{"formula": "Ag5CuSb2Sn2", "sg": "#6", "xc": "PET-OMat-S (machine-learned potential)", "compression modulus [GPa]": 66}